crystal & system & method & remark & e²qQ/h (⁹¹Zr) [MHz] & η$_{EFG}$ \\
\hline
m-zirconia & $\mathrm{Ir_{Zr}}$, charge -2, spin 1/2, about C1 symmetry, nucleus: Zr with 7 O at 2.06 to 2.29 Å and 1 Ir at 2.83 Å, 2.83 Å from the atom with the most spin & HSE06 & not checked against measurements; this charge is never the stable one & -18.4 & 0.49 \\